First-principles data

Within rev-vdW-DF2, Ne63Tl (Fm-3m, cubic) is found to have an average volume per atom of 24.4 Å³ per atom.